Simulation summary

## the reaction Mo(CH2CHCH2)Cp(CO)2* → MoCp(CO)2* + CH2CHCH2* on Mo(110) precovered with 11.4 O per nm², 1.75 nm² cell
rev-vdW-DF2 results
remark: the layer has a lower arrangement that the search missed; the layer rearranges into a higher form than its reference, and a lower one may exist
Mo–C distance in the transition state, breaking bond: 3.14 Å
TS imaginary mode frequency with a frozen slab (absolute value): 101 cm^-1
net adsorbate charge at the transition state from Bader analysis: -1.23 e
ZPE correction to Ea,fwd: 0.06 eV